- ScYN2 in P4/mmm: r2SCAN formation energy -2.03 eV/atom
- MgCu5O6 in P3m1: MACE-MPA-0 (machine-learned potential) formation energy -0.92 eV/atom